Calculated properties

At the DD-RSH-CAM level, an interstitial nitrogen atom in cuprite (dicopper oxide) (remark: this charge state isn't settled) shows a distance from the N atom to its nearest neighbour, Cu (charge +2) of 1.88 Å.